[PBEsol on r2SCAN+rVV10 geometries] free-standing (101) slab of tetragonal (P42/nmc) Hf0.5Zr0.5O2 with 6 cation layers, indexed on a 3.6 × 3.6 × 5.2 Å cell, Hf and Zr in alternate planes, with 2 H2O taken up on each face, doped with 1 Ge for Hf per 45 Å² cell, dopants in the middle layers (remark: not checked against measurements): solution energy (rutile GeO2 consumed, monoclinic HfO2 formed) = 0.115 eV per Ge